DFT results

Formula; Symmetry; Functional; Remark; Result
AsGa2In2Sb3; C2; HSE06; -; "hole mass (harmonic mean over directions) 0.063 m_e; energy of mixing from InGaAs2 and InGaSb2 in the I-42d structure 12.85 meV/atom"
AlN6Sc2Y3; Cmmm; r2SCAN; -; hole mass (harmonic mean over directions) 0.386 m_e
Ba2CaCl6; P-62m; r2SCAN; -; hole mass (harmonic mean over directions) 1.254 m_e
La3YSe8; Cm; WC; -; hole mass (harmonic mean over directions) 0.450 m_e
As2NaRbZn2; P-3m1; PBEsol; -; "hole mass (harmonic mean over directions) 0.080 m_e; shear modulus (Hill average) 24.91 GPa; Young's modulus (Hill average) 60.81 GPa; elastic constant C11 115.7 GPa; elastic constant C12 35.67 GPa"
LaPtSb; F-43m; r2SCAN; -; "hole mass (harmonic mean over directions) 0.069 m_e; shear modulus (Hill average) 27.58 GPa; Young's modulus (Hill average) 75.23 GPa; elastic constant C11 161.5 GPa; elastic constant C12 57.53 GPa"
AsRhZr; F-43m; mBEEF; -; hole mass (harmonic mean over directions) 0.345 m_e
NaRbTe; F-43m; LDA; doubtful; hole mass (harmonic mean over directions) 9.250 m_e
F6InLa; Fm-3m; vdW-DF3-opt1; doubtful; hole mass (harmonic mean over directions) 1.591 m_e
Al2GaInSb4; P-4m2; LDA; doubtful: the gap is so narrow that the bands may be inverted; hole mass (harmonic mean over directions) 0.055 m_e
Na2Rb2Se4Ti; C222; BEEF-vdW; -; "hole mass (harmonic mean over directions) 1.417 m_e; highest zone-centre vibration of the computed cell 328.3 cm⁻¹"
BiO4V; C2/m; r2SCAN; -; hole mass (harmonic mean over directions) 2.024 m_e
HgMg3SSe3; Amm2; SG4; -; "hole mass (harmonic mean over directions) 0.374 m_e; shear modulus (Hill average) 14.59 GPa; Young's modulus (Hill average) 39.95 GPa; highest zone-centre vibration of the computed cell 329.4 cm⁻¹; Poisson's ratio (Hill average) 0.369; longitudinal speed of sound in a polycrystal 4.008 km/s"
ordered Cd0.8Hg0.2Te; R3m; r2SCAN; -; hole mass (harmonic mean over directions) 0.151 m_e
Pb5CdSe3Te3; P3m1; revTPSS; -; hole mass (harmonic mean over directions) 0.231 m_e
SnHfSi2O7; C2; AM05; doubtful; hole mass (harmonic mean over directions) 1.982 m_e
BCu2GaSe4; I-4; r2SCAN; -; hole mass (harmonic mean over directions) 0.423 m_e
Pb2SSe2Sn; I4mm; r2SCAN; -; hole mass (harmonic mean over directions) 0.299 m_e
CNaP; Cc; r2SCAN; doubtful; hole mass (harmonic mean over directions) 3.078 m_e
Cd4OS3; P-43m; HSE06; -; hole mass (harmonic mean over directions) 0.374 m_e
Cs2KRbSe2; P-4m2; HSE06; doubtful; hole mass (harmonic mean over directions) 2.189 m_e
LiZn2AlS4; I-42m; r2SCAN; -; hole mass (harmonic mean over directions) 0.739 m_e
K2LuTlI6; R3; PBEsol; -; "hole mass (harmonic mean over directions) 1.229 m_e; shear modulus (Hill average) 3.80 GPa; Young's modulus (Hill average) 10.37 GPa; elastic constant C11 20.48 GPa; elastic constant C12 13.52 GPa"
Cu2SSe3SiZn; Cm; r2SCAN+D3(BJ); -; hole mass (harmonic mean over directions) 0.400 m_e